DFT results

A La_Ba center in Ba₂ZrPbO₆ (space group No. 225) (1 out of 8) was studied in PET-OMat-S (machine-learned potential), where its ΔE_sub equals -1.13 eV. A sheet of PtS2 was studied in PBE, where its valence band maximum below the vacuum level equals 6.36 eV. Within PBE+D3, a (0 1 0) slab of ordered Cd₀.₂₅Hg₀.₂₅Zn₀.₅S (space group No. 8) (9.9 Å thin film) (remark: doubtful: it includes the strain energy of another functional's geometry) is found to have a γ_surf of 0.45 J m-2. A (1 0 0) slab of YZnAsO (space group No. 129) (5.9 Å thin film) was studied in MACE-MPA-0 (machine-learned potential), where its γ_surf equals 0.92 J m-2. Within rev-vdW-DF2, an atomically thin sheet of r-BN (2 monolayers) is found to have a cleaving energy of 0.38 J m-2. Within MACE-MPA-0 (machine-learned potential), a Ga_Al center (6-fold site) in andalusite (Al₂SiO₅) (1 out of 8) is found to have a ΔE_sub of 3.02 eV. An atomically thin sheet of B₂CSe was studied in PBE, where its cell length a equals 2.966 Å, its average distance from each atom to its closest neighbor equals 1.746 Å, its thickness excluding van der Waals radii equals 2.814 Å and its mean interatomic distance between selenium and its 3 nearest neighbouring atoms equals 2.007 Å. Within r2SCANh, tetragonal BaTiO₃ (space group No. 99) is found to have a computed maximum gap around the Fermi energy of 3.028 eV and a computed HOMO-LUMO gap of 3.028 eV. As measured, it has a band gap of 3.4 eV. Within PBE, ordered Na₀.₅Li₀.₅Ta₀.₅Nb₀.₅O₃ (space group No. 146) is found to have a computed bandgap energy of 3.22 eV. A (1 1 0) slab of AgInTe₂ chalcopyrite (9.0 Å thin film) was studied in PBE, where its valence band maximum below the vacuum level equals 5.04 eV. Within PBEsol, a (1 1 0) slab of Co₂PtAl (space group No. 47) (8.5 Å thin film) is found to have a workfunction of 4.97 eV. Within PBEsol, a (1 1 0) slab of ordered Ge₀.₅Si₀.₅O₂ (space group No. 109) (4.3 Å thin film) is found to have a valence band maximum below the vacuum level of 8.70 eV.